Calculations on Ir diffusion along the Σ5 (310)[001] symmetric tilt grain boundary in fcc Rh with DFT-PBEsol (remark: the same calculation in r2SCAN missed its lab check) yield an Ir interstitial/interstitialcy migration energy, [001] direction of 0.41 eV.